- KTlGeTe5 [I4/mcm]: r²SCAN+rVV10 magnetization M 0.00 Bohr magnetons per atom
- Fe3Ta2Ge [P63/mmc]: DFT (r2SCAN) magnetization M 0.00 Bohr magnetons per atom
- Pd3W [I4/mmm]: DFT (r2SCAN) magnetization M 0.00 Bohr magnetons per atom
- RbSm2CuSe4 [Cmcm]: DFT (r2SCAN) (remark: 4f moments left out) magnetization M 0.00 Bohr magnetons per atom
- Ti2RaO5 [Pnma]: hybrid DFT (HSE06) magnetization M 0.00 Bohr magnetons per atom
- Bi6Ni10Sr [Pnma]: DFT (r2SCAN) magnetization M 0.00 Bohr magnetons per atom
- Rh7La2 [R-3m]: DFT (r2SCAN) magnetization M 0.00 Bohr magnetons per atom
- InV7 [I4/mmm]: DFT (r2SCAN) magnetization M 0.00 Bohr magnetons per atom
- AuLa4Te3 [Cmmm]: DFT (r2SCAN) (remark: the magnetic order is undecided) magnetization M 0.09 Bohr magnetons per atom
- Hg2Sc7Te2 [Imm2]: r²SCAN+rVV10 (remark: the magnetic order is undecided) magnetization M 0.18 Bohr magnetons per atom
- InSc3S [Pnma]: r²SCAN+rVV10 magnetization M 0.00 Bohr magnetons per atom
- Cd15TaO8Te8 [P1]: DFT (r2SCAN) magnetization M 0.00 Bohr magnetons per atom
- Sr2Pd2Bi [Immm]: DFT (r2SCAN) magnetization M 0.00 Bohr magnetons per atom
- Sn5Te6 [R-3m]: vdW-DF-cx magnetization M 0.00 Bohr magnetons per atom
- La3As2Se [Immm]: DFT (r2SCAN) magnetization M 0.00 Bohr magnetons per atom
- VSCl [C2/m]: r²SCAN+D4 magnetization M 0.67 Bohr magnetons per atom
- CsFeO2 [Fd-3m]: r²SCAN+U magnetization M 0.00 Bohr magnetons per atom
- Al3RuSc2 [P63/mmc]: DFT (PBEsol) magnetization M 0.00 Bohr magnetons per atom
- Ba3Sb2O8 [R-3m]: DFT (r2SCAN) magnetization M 0.00 Bohr magnetons per atom
- MgInCrSe4 [Imma]: DFT (r2SCAN) magnetization M 0.00 Bohr magnetons per atom
- Au11SrGe [C2/m]: DFT (r2SCAN) magnetization M 0.00 Bohr magnetons per atom
- Zn2PtO4 [Imma]: DFT (r2SCAN) magnetization M 0.00 Bohr magnetons per atom
- Rh7TaSe36Cl24 [P1]: r²SCAN+rVV10 (remark: the magnetic order is undecided) magnetization M 0.03 Bohr magnetons per atom
- TiSnO3 [I4/m]: DFT (r2SCAN) magnetization M 0.00 Bohr magnetons per atom
- Fe3Mn7 [P21]: DFT (r2SCAN) (remark: the magnetic order is undecided) magnetization M 1.05 Bohr magnetons per atom
- In3Te4 [P-3m1]: r²SCAN+rVV10 magnetization M 0.00 Bohr magnetons per atom
- Pb2K2Te3 [C2/c]: r²SCAN+rVV10 magnetization M 0.00 Bohr magnetons per atom
- Sc3Sb2S [P-3m1]: DFT (r2SCAN) magnetization M 0.00 Bohr magnetons per atom
- GaMnSi [I4/mmm]: DFT (r2SCAN) magnetization M 0.00 Bohr magnetons per atom
- Sr2IrZn [R3m]: rev-vdW-DF2 magnetization M 0.00 Bohr magnetons per atom
- InAgCuTm [F-43m]: DFT (r2SCAN) (remark: 4f moments left out) magnetization M 0.00 Bohr magnetons per atom
- Mg3LaSb3 [R-3]: r²SCAN+rVV10 magnetization M 0.00 Bohr magnetons per atom